Compound, Space group, Case, Functional, Remark, Result
GaAs, F-43m, in hydrostatic tension, DFT-PBEsol, not checked against measurements, ideal hydrostatic tensile strength (first maximum of the true stress) 10.6 GPa; mean linear strain ε_eng at σ_peak 14 %
gas-phase dissociative electron attachment e⁻ + Mo(NtBu)(OH) → Mo(OH)⁻ + NtBu, -, -, r²SCAN-D4//ωB97X-D3(BJ), not checked against measurements, thermochemical threshold at 0 K 4.24 eV
low-density amorphous structure of InGaZnO4 at 5.53 grams per cubic centimetre, -, "O atom (bonded to 1 In, 1 Ga and 2 Zn; 2.90 Å from the defect) at an O vacancy holding one H (charge -1; as H on metal; the missing O was bonded to 1 Ga and 3 Zn; nearest metals Zn at 2.0 Å, Ga at 2.2 Å, Zn at 2.5 Å, Zn at 2.5 Å and Zn at 2.7 Å)", DFT-r2SCAN, "such values missed their lab check; a learned potential made the glass; it may ionize in a larger cell; metals trap two of the electrons, and in HSE06 such forms are almost never as stable as charge +1", ¹⁷O QCC (C_Q) -2.32 MHz; EFG asymmetry parameter η 0.52
an O vacancy near the interface of HfO2/SiO2 on Si(001), -, "0.2 Å into the Si from interface 4, the lower (001) face of Si against SiO2, at a site bonded to 2 Si", DFT-HSE06, one site in one model; one charge is only metastable; this method missed its lab check, "ε(0/-1) − E_VBM, Si 2.64 eV; thermodynamic transition level (0/-1), energy below the conduction band minimum of Si -1.51 eV; Fermi level above the amorphous HfO2 VBM at which charge states 0 and -1 have equal formation energy 5.85 eV; trap depth below the conduction band of amorphous HfO2, 0/-1 transition -0.30 eV; Fermi level above the amorphous SiO2 VBM at which charge states 0 and -1 have equal formation energy 6.41 eV; trap depth below the conduction band of amorphous SiO2, 0/-1 transition 1.06 eV"
the gas-phase dissociation YI2(OH)⁻ → YI(OH) + I⁻, -, -, ωB97M-V//ωB97X-D3(BJ), not checked against measurements, dissociation energy D_0 2.19 eV
wurtzite GaN, P63mc, "Nb on Ga's site, net spin 1 μB at charge +1 and 2 μB at charge 0", r²SCAN + one-dimensional multiphonon theory with HSE06 coupling, "one charge would lose its carrier to a band; other routes probably dominate; such values missed their lab check badly, and real capture can be far faster", "direct multiphonon electron capture cross-section at 300 K, charge state +1 3.3e-20 cm²"
"free-standing ZrO2 slab (parent phase: tetragonal P42/nmc, orientation: (100), cation layers: 8)", -, "indices referred to a 3.6 × 3.6 × 5.2 Å cell, 1 O adsorbed as peroxide per 37 Å² surface cell on each side", PBEsol on r²SCAN+rVV10 geometries, "not checked against measurements; it may have no barrier to the lower form; rough, as the bare film leaves this phase; only metastable", "energy of the peroxide-bearing film minus that of the bare film and the O2 consumed, per added O 0.613 eV"
F on O's site in amorphous In-Ga-Zn oxide (In:Ga:Zn = 1:3:2), -, "at an O site originally bonded to Ga at 1.84 Å, Ga at 1.85 Å, Zn at 1.99 Å", DFT-r2SCAN, a learned potential made the glass; not checked against measurements; one site in one model, "energy of reaction of ½F2 with the oxygen vacancy of charge 0 to give a filled site of charge +1 (Fermi level at the bottom of the conduction band, negative if energetically favourable) -4.08 eV; energy of reaction of ½F2 with the oxygen vacancy of charge +2 to give a filled site of charge +1 (Fermi level at the bottom of the conduction band, negative if energetically favourable) -4.37 eV"